Within HSE06, neutral selenium on the tellurium site (SeTe) in Zn$_3$Se$_2$Te in P3m1 (24-atom cell) is found to have a calculated maximum gap around the Fermi energy of 1.688 eV and a calculated energy gap between occupied and unoccupied states of 1.688 eV.
ZnCu$_8$Mg$_3$ in Cm was studied in r²SCAN, where its average DOS within approximately ±0.4 eV of the Fermi level equals 0.358 states/eV per atom.